Computed values

With r2SCAN+rVV10, we obtain for the etch step (*O)SiF3 + HF(g) → *OH + SiF4(g) (HF breaking the last Si-O back bond) on SiO₂(101) surface in the α-cristobalite phase with a silanol number of 4.9 OH/nm² (single silanols) (1.63 nm² supercell) a Si-F distance at the transition state (a bond that the reaction forms) of 1.86 Å, a O-H distance at the transition state (a bond that the reaction forms) of 1.18 Å, a scissile F–H bond length in the transition structure of 1.20 Å, a scissile Si–O bond length in the transition structure of 1.73 Å and a lower limit of the transition-state imaginary vibrational frequency of 792 cm^-1. Calculations on the aqueous equilibrium [Ga(H2O)6]³⁺ + NH3 ⇌ [Ga(NH3)(H2O)5]³⁺ + H2O with PBE0-D3(BJ)/SMD//B3LYP-D4 with no outer waters (remark: the same calculation in ωB97M-V/SMD missed its lab check; the method's mean absolute error on like measurements is 8.8 log units) yield a log10 of the stability constant at 25 °C of 8.5. Calculations on interstitial N₂ in low-density a-InGaZnO₄ (5.24 g/cm³) (averaged over sites adjacent to voids, E_F at the CBM, relative to N₂ gas) with HSE06 (relaxed in HSE06) (remark: a learned potential made the glass; not checked against measurements; without dispersion) yield a ΔE_f (charge 0) of 0.12 eV. With B2GP-PLYP-D3(BJ)//ωB97X-D3(BJ), we obtain for gaseous Ir(Me-amd)2⁺ (singlet, cation of: bis(N,N'-dimethylacetamidinato)iridium) (remark: a ground state's spin is unsure) a singlet–triplet electronic energy gap (E_T − E_S) of 0.40 eV. With transition-state theory on r2SCAN+rVV10, we obtain for H2 adsorbed on TiN(111), with a full layer of O in the places of the next N, and H on one O in three, carrying the product of O-H* + MoO2Cl2 → O-MoO2Cl* + HCl (0.93 nm² cell, gas at 10 Pa) (remark: not checked against measurements; includes a surface proton's move) a log10 of the equilibrium fractional coverage by the intact molecule at 250 °C, ignoring reactions of -8.4. Calculations on the reaction MoCl4* → MoCl3* + Cl* (further dissociation; following MoCl5 → MoCl4* + Cl*; the grafted Mo is bonded to four Mo of the surface) on adsorbate-free Mo(110) (surface cell area 1.12 nm²) with rev-vdW-DF2//r2SCAN+rVV10 (remark: not checked against measurements) yield a reaction barrier of 0.18 eV. With B3LYP-D4/C-PCM, we obtain for the third transition state in the aqueous cleavage of the Si-O bond of Si(OSiH3)2(OH)-OH (a cluster model of SiO2) by HF with H3O⁺ (3 further explicit waters, etchant at 1 mol/L, its parts already together, associative path; at this point: H transfer) a distance between the central Si and the leaving O of 1.691 Å and an imaginary frequency (absolute value) of 447 cm^-1. With r2SCAN+rVV10, we obtain for the band of the scissor of BH2 bonded to two Ge (one mode per cell) at the reacting site after the step BH3(g) + H* → BH2* + H2(g) (at a surface Ge atom next to Ge) on H-passivated Si(001)-2×1 (2.4 nm² supercell) (remark: not checked against measurements; this method's intensities are noisy on Si and Ge, and weak ones by twofold or more; the product may have lower forms) an IR band intensity per simulation cell (electric field along the surface normal) of 9.3 km/mol. With HSE06 on r2SCAN geometries, we obtain for SnO₂:Ta (P42/mnm, 4.17% of the Sn sublattice, [Ta] = 1.1×10²¹ cm⁻³) (non-SOC calculation, ordered array of neutral impurities, host at its undoped r2SCAN lattice constants) (remark: not checked against measurements) an electron Fermi energy (E_F − E_c) with the donors replaced by host atoms and their electrons compensated by jellium of 1.356 eV. Calculations on the In_Hf defect in ferroelectric orthorhombic HfO₂ (under the most favourable growth conditions for the dopant, Δμ_In = -2.98 eV and Δμ_Hf = -9.15 eV relative to the elemental phases) with r2SCAN with HSE06 band edges + a polaron self-interaction correction (remark: not checked against measurements) yield a defect formation energy ΔH_D,q (q = 0, E_F = E_V) of 2.00 eV. With transition-state theory on HSE06-D3(BJ)//r2SCAN+rVV10, we obtain for the reaction [C4H10O3Si]H* + MoCl5 → [C4H10O3Si]MoCl4* + HCl at a full inhibitor layer of butyltrihydroxysilane (bound by Si(nBu)(OH)3 + OH* → SiC4H11O3* + H2O; 3.6 per nm²), less one molecule per cell, on amorphous Al₂O₃ with 7.2 OH/nm² (surface cell area 1.11 nm², p = 10 Pa) (remark: not checked against measurements; one patch of a glass that a learned potential made; the reference layer relaxed to a lower form; the slab has a lower form; with estimated vibrations) a log10 of the forward rate constant from the adsorbed state (s⁻¹) at 400 °C of 6.0. With GGA-PBEsol, we obtain for Cd on Al's site in B2 NiAl in Pm-3m (remark: not checked against measurements) a diagonal component of the isotropic elastic dipole tensor, P_11 = P_22 = P_33 (positive for lattice expansion) of 6.3 eV.